According to harmonic transition-state theory on r2SCAN+rVV10//rev-vdW-DF2, the reaction H2* + O* → OH* + H* on Ru(0001) precovered with 7.9 O per nm² (1.02 nm² cell) (remark: the same calculation in rev-vdW-DF2 missed its lab check on clean surfaces' barriers) has a log10 of the forward reaction rate per site in s⁻¹ at unit coverages and 200 °C of 5.3, a log10 of the forward reaction rate per site in s⁻¹ at unit coverages and 300 °C of 6.6, a log10 of the forward reaction rate per site in s⁻¹ at unit coverages and 400 °C of 7.5 and a log10(k$_{rev}$/s⁻¹) at 300 °C, per site at unit coverages of 4.7.

At the harmonic transition-state theory on rev-vdW-DF2 level, the reaction N(CH3)2* → CH3NCH2* + H* on Rh(111) (remark: this method missed its lab check on barriers) shows a log₁₀ of the forward rate constant k$_{f}$ (s⁻¹) at 200 °C of 9.2, a log₁₀ of the forward rate constant k$_{f}$ (s⁻¹) at 300 °C of 9.8, a log₁₀ of the forward rate constant k$_{f}$ (s⁻¹) at 400 °C of 10.3 and a log10(k$_{rev}$/s⁻¹) at 300 °C, per site at unit coverages of 6.4.

According to harmonic transition-state theory on optB88-vdW//rev-vdW-DF2, the reaction HF* → F* + H* on Mo(321) precovered with 10.8 F per nm² (1.11 nm² cell) (remark: the same calculation in rev-vdW-DF2 missed its lab check on clean surfaces' barriers; the barrier may be too high, as the path starts above the reactants' lowest state) has a log₁₀ of the forward rate constant k$_{f}$ (s⁻¹) at 200 °C of 6.2, a log₁₀ of the forward rate constant k$_{f}$ (s⁻¹) at 300 °C of 7.3, a log₁₀ of the forward rate constant k$_{f}$ (s⁻¹) at 400 °C of 8.0, a log10(k$_{rev}$/s⁻¹) at 300 °C, per site at unit coverages of 2.2 and a log10 of the reactive sticking probability at 300 °C, assuming no blocking by the layer of -4.9.